According to BEEF-vdW on rescaled rev-vdW-DF2 geometries, Cu in place of one Rh atom 0.8 Å below the Si-terminated MnP-type RhSi(011) surface (axes b < a < c) (remark: the same calculation in rev-vdW-DF2 missed its lab check on pure metals) has a reaction energy ΔE for host + Cu(s) → Cu-substituted host + Rh(s) of 1.23 eV and an energy of segregation from the corresponding site 3.3 Å deep to this site (negative if favorable) of -0.31 eV.
According to LAK on r2SCAN geometries, an O atom (bonded to 1 In and 3 Zn at 1.91 to 2.22 Å) in non-crystalline In-Zn oxide of metal composition In:Zn = 1:3 (pristine structure from quench run 3) (remark: such values missed their lab check; a learned potential made the glass) has an electric quadrupole coupling constant C_Q of the O-17 nucleus of 1.28 MHz.
According to r2SCAN+rVV10, a slab model of the monoclinic ZrO<sub>2</sub> (110) surface (P21/c, free-standing, 8 cation layers) (3 O replaced by NH on each surface per 39 Å² cell) (remark: the same calculation in HSE06 missed its lab check; sensitive to the arrangement of H; the k-mesh can miss a band edge) has an ionisation potential from the bulk valence band maximum averaged over the two faces of 5.42 eV.
At the LC-ωPBE-D3(BJ)/SMD//B3LYP-D4 level, HF-induced Ge-Ge bond breaking in GeF<sub>3</sub>-GeH<sub>3</sub> (a germanium cluster model) in water (3 additional explicit H₂O, etchant at 1 mol L⁻¹, associative reaction path) (remark: this method missed its lab check; in ωB97M-V/SMD it lies below a neighboring minimum, so is no barrier from that side) shows a free energy of TS1 (Ge–F formation with H transfer) relative to the isolated reactants at 25 °C of 28.5 kJ/mol.